Computed values

- Sb2 Sc6 W1 [P31m], neutral Sb_Sc defect (12-fold site), pure-element reservoirs, 27-atom supercell: GGA-PBEsol E_f 0.48 eV
- Ag1 Ga1 La1 Sc1 [F-43m], neutral Sc_La defect, pure-element reservoirs, 32-atom supercell: r²SCAN E_f -0.19 eV
- F11 Na1 Ti1 Zr2 [C2/m], neutral O_i defect, pure-element reservoirs, 30-atom supercell: SevenNet-0 (machine-learned potential) E_f -4.44 eV
- Y3RuAl3Sn2 [P31m], neutral Y vacancy, 27-atom cell, from the pure elements: PET-OMAD-S (machine-learned potential) E_f 3.18 eV
- As2 Ba1 Sb1 [C2/m], neutral C_i defect, pure-element reservoirs, 32-atom supercell: r²SCAN E_f 3.10 eV
- Al1 N6 Sc3 Y2 [Pm], neutral Al_Y defect (site 2 of 2), pure-element reservoirs, 24-atom supercell: GGA-PBEsol E_f 1.71 eV
- Au1 Mn2 Zr3 [P4/mmm], neutral V_Zr defect (14-fold site), pure-element reservoirs, 24-atom supercell: GGA-PBEsol (remark: doubtful: the cells may be in different spin or electronic states, so their differences needn't come from the stated change) E_f 4.57 eV
- Au1 Pd1 Rh1 Zr1 [Pmmm], neutral V_Au defect, pure-element reservoirs, 32-atom supercell: r2SCAN+SOC (remark: doubtful: it includes the strain energy of another functional's geometry) E_f 1.83 eV
- As2 Ge1 Hf6 [P31m], neutral O_i defect, pure-element reservoirs, 27-atom supercell: WC (remark: doubtful: it includes the strain energy of another functional's geometry) E_f -4.09 eV
- ordered NbS0.5Se1.5 [P-6m2], neutral S_Se defect (site 3 of 3), pure-element reservoirs, 36-atom supercell: HSE06+D3(BJ) (remark: doubtful: it includes the strain energy of another functional's geometry) E_f -0.38 eV
- Ge7 Se3 Sn1 Te5 [Pm], neutral Ge_Se defect (site 1 of 3), pure-element reservoirs, 32-atom supercell: GGA-PBEsol E_f 1.47 eV
- K2 Li2 Se1 Te1 [P4mm], neutral V_Se defect, pure-element reservoirs, 48-atom supercell: GGA-PBEsol E_f 4.33 eV
- ordered In0.8Ga0.2As [Cm], neutral Ga_In defect (site 1 of 4), pure-element reservoirs, 30-atom supercell: SevenNet-0 (machine-learned potential) E_f -0.21 eV
- TiCo [Pnma], neutral Ti vacancy, 32-atom cell, Co-rich: GGA-PBEsol E_f 2.33 eV
- LiVO2 [I41/amd], neutral Li interstitial, 32-atom cell, from the pure elements: HSE06 (remark: doubtful: it includes the strain energy of another functional's geometry) E_f 1.27 eV
- Hf1 S6 Sn1 Ti1, neutral V_Ti defect in a sheet, pure-element reservoirs, 36-atom supercell: r²SCAN (remark: doubtful: it includes the strain energy of another functional's geometry) E_f 6.63 eV